Calculated properties

W2IrCo (P4/mmm), neutral Ir-on-Co antisite, 32-atom cell, from the pure elements by r2SCAN → E_f -0.8 eV
LaNi4Si (Cmmm), neutral La vacancy, 36-atom cell, from the pure elements by r2SCAN → E_f 4.1 eV